{"formula": "Mg3PdZn", "case": "(110) film, about 9 Å thick (on the ordered crystal's own axes), with In for the outermost Mg", "xc": "HSE06", "theoretical energy gap [eV]": 0.0}
{"formula": "tetragonal HfVGe (001)", "sg": "P4/nmm, No. 129", "case": "t_film = 21.6 Å", "xc": "r2SCAN+SOC", "E_vac − EF [eV]": 2.8}